r2SCAN meta-GGA predicts that the (110) surface of monoclinic La₃Ru₂Cu₄ intermetallic (C2/m) (7.8 Å film) has a work function φ of 3.06 eV. r2SCAN meta-GGA predicts that a (0001) film of MnAu₃ intermetallic (about 9 Å thick, with Pt for the outermost Au) has a work function φ of 5.12 eV. WC gives the (110) surface of Ti5Mn4Cu (P4/mmm) (8.4 Å film) (remark: doubtful) a work function φ of 3.83 eV. r2SCAN meta-GGA predicts that the (11-20) surface of LaYCu2Si2 (P-3m1) (6.2 Å film) (remark: doubtful: the cells may differ in a second way, such as a distortion that only some of them made, so their differences needn't come from the stated change) has a work function φ of 3.81 eV. DFT (PBEsol) gives the (11-20) surface of trigonal manganese rhodium germanide (Mn₂Rh₃Ge) (P-3m1) (4.2 Å film) a work function φ of 4.74 eV. vdW-DF2 predicts that monoclinic Rb₂TaF₂Br₄ (110) (C2/m) (11.9 Å film) has a work function φ of 3.66 eV. mBEEF gives the (010) surface of orthorhombic NbCo intermetallic (Pnma) (7.9 Å film) a work function φ of 4.51 eV. HSE06 hybrid DFT predicts that the (001) surface of orthorhombic Hf₅Ru₆Sn intermetallic (Immm) (6.8 Å film) has a work function φ of 4.46 eV. r2SCAN meta-GGA predicts that the (110) surface of tetragonal Ti₃Ru intermetallic (P4/mmm) (4.3 Å film) has a work function φ of 4.12 eV. WC gives a (100) film of Au4Cu5Zn (about 13 Å thick (on the ordered crystal's own axes), with Hg for the outermost Au) a work function φ of 3.98 eV. r2SCAN meta-GGA predicts that the (100) surface of tetragonal Ti₄Fe intermetallic (I4/m) (3.5 Å film) has a work function φ of 3.40 eV. r2SCAN meta-GGA predicts that orthorhombic WSi₂C₃ (010) (Imm2) (4.8 Å film) has a work function φ of 5.43 eV. HSE06 hybrid DFT gives a (11-20) film of SrPtAs (about 11 Å thick (on the ordered crystal's own axes), with Ca for the outermost Sr) a work function φ of 4.22 eV. r2SCAN+rVV10 predicts that the (010) surface of monoclinic zirconium titanium nitride (ZrTiN) (C2/m) (6.3 Å film) has a work function φ of 3.22 eV. DFT-LDA predicts that tetragonal LaCoPO (100) (P4/nmm) (3.9 Å film) has a work function φ of 4.21 eV. r2SCAN meta-GGA gives the (010) surface of ZrInSb2 (Amm2) (7.9 Å film) a work function φ of 4.40 eV.